First-principles data

| compound | case | theory | remark | result |
|---|---|---|---|---|
| free-standing (110) slab of polar orthorhombic (Pca21) Hf₀.₅Zr₀.₅O₂ with 8 cation layers | spontaneous polarization along c, Hf/Zr/Hf/Zr plane sequence, top and bottom surfaces each with 3 HCl added per 37 Å² | one-shot HSE06 on r2SCAN+rVV10 orbitals and geometries | not checked against measurements | surface energy (mean of both faces, relative to the crystal and free HCl at 0 K) -0.24 J/m²; energy relative to the bulk monoclinic (P21/c) phase and free HCl at 0 K -3.1 meV per cation; energy of the crystal that it was cut from relative to the bulk monoclinic (P21/c) phase 66.7 meV per cation; energy change from the bare film (per HCl taken up, negative if favorable) -1.406 eV |
| Mo(CO)₆* + O* → Mo(CO)₅* + CO₂* on Mo(110) (9.1 O/nm² precoverage) | cell cross-section 1.75 nm^2 | harmonic transition-state theory on RPBE//rev-vdW-DF2 | the barrier may be too high, as the path starts above the reactants' lowest state; the saddle has no imaginary mode on a rigid slab; may be too fast, as any rise to the separated fragments isn't counted | log10 of the forward rate constant in s⁻¹ (200 °C, per site at unit coverages) -17.0; log10 of the forward rate constant in s⁻¹ (300 °C, per site at unit coverages) -11.9; log10 of the forward rate constant in s⁻¹ (400 °C, per site at unit coverages) -8.4 |
| gaseous HfCl2(OEt) | name: dichloro(ethoxo)hafnium | binary-encounter-Bethe (BEB) theory on Hartree-Fock orbitals with an ωB97M-V threshold | not checked against measurements; Hartree-Fock's electronic state may differ from DFT's | electron-impact ionization rate coefficient (Maxwellian electrons, kT = 2 eV) 5.8e-16 m³/s; electron-impact ionization rate coefficient (Maxwellian electrons, kT = 3 eV) 3.7e-15 m³/s; electron-impact ionization rate coefficient (Maxwellian electrons, kT = 5 eV) 2.3e-14 m³/s; electron-impact ionization rate coefficient (Maxwellian electrons, kT = 10 eV) 1.2e-13 m³/s |
| C₂H₆ adsorbed on the clean α-Al₂O₃(0001) surface | 0.73 intact molecules per nm² | HSE06-D3//r2SCAN+rVV10 | - | adsorption energy (negative if bound) -0.57 eV |
| vapor-phase MoH(CO)₄ splitting into neutral MoH(CO)₃ and CO fragments | - | B2GP-PLYP-D3(BJ)//ωB97X-D3(BJ) | not checked against measurements | bond dissociation energy at 0 K 1.63 eV |
| reaction Ir(acac)* → Ir* + acac* on Ir(111) | acac: acetylacetonate | rev-vdW-DF2 | - | Ir-O distance in the transition state (breaking bond) 2.53 Å; magnitude of the transition state's imaginary frequency (rigid slab) 75 cm-1; net Bader charge on the adsorbate in the transition state -0.32 e; zero-point correction to the forward barrier -0.03 eV |
| polar orthorhombic (Pca21) ZrO2 with Y on 6.25% of the cation sites, compensating vacancies on 1.56% of the O sites and uncompensated vacancies on 1.56% of the O sites | stress-free, one quasi-random Zr30Y2O62 cell, lowest unconstrained path found for polarization reversal in 32 formula units | r2SCAN+rVV10 | - | volume per cation site (at the transition state) 34.18 Å³; theoretical band gap (at the transition state) 1.53 eV |
| a single Ru adatom on one layer of pseudomorphic Co on Ru(0001) | - | GGA-PBEsol | functionals disagree on its spin; the added element's arrangement is assumed | energy in the hcp hollow less that in the fcc hollow -0.481 eV |